With transition-state theory on r²SCAN+rVV10, we obtain for the reaction MoO2(acac)* + H2 → MoHO(OH)(acac)* on Cu2O(100) with 5.6 bridging OH per nm² (a model of copper's native oxide), carrying the product of O-H* + MoO2(acac)2 → O-MoO2(acac)* + Hacac (1.43 nm² cell, gas at 10 Pa) (remark: not checked against measurements; the precursor's own reaction is doubtful; with estimated vibrations) a lg(A/s⁻¹) for the forward reaction of the adsorbed reactant, T = 250 °C of 11.1 and a log10(k/s⁻¹) from the adsorbed state at 250 °C of -1.0.
Calculations on the reaction [C6H6N]* + W(CO)6 → [C6H6N]W(CO)5* + CO at a full inhibitor layer of aniline (bound by aniline → C6H6N* + ½ H2; 4.5 per nm²) on bare TiN(100) (1.78 nm² cell) with rev-vdW-DF2//r²SCAN+rVV10 (remark: not checked against measurements; from a constrained structure, not a true saddle) yield a transition-state energy relative to the separated reactants of 5.45 eV.